[HSE06 hybrid DFT] O_i near the a-HfO2/a-In3GaZn2O8 interface, 1.0 Å into the amorphous HfO2 from interface 1, bonded to 1 In + 2 O at charge +2, bonded to 1 Hf + 1 In + 1 Zn at charge -2 (remark: one site in one model; this method missed its lab check): transition level above valence band of amorphous In3GaZn2O8 (+1/0) = 1.11 eV, transition level below conduction band of amorphous In3GaZn2O8 (+1/0) = 1.16 eV, transition level above valence band of amorphous HfO2 (+1/0) = 1.53 eV, transition level below conduction band of amorphous HfO2 (+1/0) = 4.02 eV